First-principles data

oxygen vacancy (V_O) in amorphous indium gallium oxide with In:Ga = 3:1, 180-atom supercell, sample 6, EF at the CBM, referenced to ½O₂ / r²SCAN (remark: a learned potential made the glass; not checked against measurements) / minimum formation energy among the sites for charge +2: 1.52 eV / minimum formation energy among the sites for charge 0: 2.41 eV
antiparallel bilayer of PtSe2 on HfS2 midway between AbC AcB and AbC BaC stacking, site order bottom to top, uppercase = anion, coherently strained layers / optB86b-vdW (remark: not checked against measurements; sensitive to the choice of valence shells) / relative energy ΔE (reference: AbC AcB stacking): 20.80 meV per unit cell / interlayer gap Δz between the interfacial atomic planes: 3.151 angstrom